Simulation summary

crystal & symmetry & system & method & remark & result \\
\hline
CuMg₂GaSe₄ & I4̄2m & Li substitutional on Mg (Li_Mg) & r²SCAN with HSE06 band edges & further charges may be stable & unpaired electrons (charge 0) 1; unpaired electrons (charge -1) 0.00 \\
BaCaMgAsP & Cmc2₁ & C substitutional on As (C_As) & r²SCAN+rVV10 with HSE06 band edges & - & unpaired electrons (charge +1) 2; unpaired electrons (charge 0) 1; unpaired electrons (charge -1) 0.00 \\
beta-MgMoO4 & C2/m & Li on Mg's site, site 4g at 0 0.18 0 & r²SCAN with HSE06 band edges & - & unpaired electrons (charge +1) 0.00; unpaired electrons (charge 0) 1; unpaired electrons (charge -1) 0.00 \\
BaGeTeO₆ & P6̄c2 & Te vacancy defect (Vac_Te) & r²SCAN with HSE06 band edges & - & unpaired electrons (charge +1) 3; unpaired electrons (charge 0) 0.00; unpaired electrons (charge -1) 1; unpaired electrons (charge -2) 0.00; unpaired electrons (charge -3) 1; unpaired electrons (charge -4) 0.00 \\
ZnS & P3m1 & Zn vacancy defect (Vac_Zn), Wyck. 1b, frac. coords. 1/3 2/3 0.13 & r²SCAN with HSE06 band edges & - & unpaired electrons (charge +2) 0.00; unpaired electrons (charge 0) 0.00; unpaired electrons (charge -1) 1; unpaired electrons (charge -2) 0.00 \\
Sr₃Al₂As₄ & C2/c & As vacancy defect (Vac_As), site (0.16, 0.08, 0.57), multiplicity 8, Wyckoff letter f & r²SCAN+rVV10 with HSE06 band edges & further charges may be stable & unpaired electrons (charge +2) 1; unpaired electrons (charge +1) 0.00; unpaired electrons (charge 0) 1; unpaired electrons (charge -1) 0.00 \\
RbAlSiO₄ & Pna2₁ & Ti substitutional on Al (Ti_Al) & r²SCAN with HSE06 band edges & - & unpaired electrons (charge +1) 0.00; unpaired electrons (charge 0) 1 \\
GaAl₃N₄ & P4̄3m & N on the Al site (N_Al) & r²SCAN with HSE06 band edges & - & unpaired electrons (charge +2) 0.00; unpaired electrons (charge +1) 1; unpaired electrons (charge 0) 0.00; unpaired electrons (charge -1) 1; unpaired electrons (charge -2) 0.00 \\